| crystal | symmetry | system | theory | remark | isotropic ¹⁷⁷Hf hyperfine coupling a [MHz] | axial ¹⁷⁷Hf hyperfine coupling b (A∥ = a + 2b) [MHz] |
|---|---|---|---|---|---|---|
| HfO2 | Pca21 | interstitial H next to interstitial O, charge 0, spin 1/2, about C1 symmetry, nucleus: Hf with 8 O at 2.09 to 2.58 Å, 2.12 Å from the atom with the most spin | r2SCAN on HSE06 geometries | this charge is never the stable one; the electron may be partly the host's own; the isotropic part lacks core polarization | -13.0 | 0.58 |